Computed values

At the MACE-MPA-0 (machine-learned potential) level, FeCoPt (C2/m, No. 12) shows a bulk modulus of 201 GPa.
According to PBE, perovskite KZnF3 (Pm-3m) (remark: doubtful) has a hole mass (harmonic mean over directions) of 1.108 m_e.
At the r2SCAN level, WMo3C4 (P63/mmc, No. 194) (+1.2% biaxial strain in the (0001) plane) shows a strain normal to the (0001) plane of -0.647 %.
At the r2SCAN level, PZT 50/50 (P4/mmm, No. 123) (at 3 GPa) shows a volume of 13.2 Å³ per atom.
According to HSE06@PBE, PbCdSe2 (R3m, No. 160) has a calculated band gap of 1.55 eV.
At the r2SCAN level, HfTi3O8 (Pmmm, No. 47) (-0.8% uniaxial strain along [010]) shows a volume of 10.9 Å³ per atom.
At the PBEsol level, hexagonal YAlO3 (P63/mmc) shows a calculated smallest direct gap of 3.945 eV.
According to PBEsol, RuCo2NiSi8 (Pmmm, No. 47) has a density of states within about 0.4 eV of the Fermi level of 0.350 states/eV per atom.